## ScAs$_3$S$_6$ in P2$_1$/m, no. 11
HSE06 results
theoretical band gap: 1.26 eV